| Crystal | Space group | Method | Formation energy [eV/atom] |
|---|---|---|---|
| LaFeSi2 | Cmcm | PBEsol | -0.72 |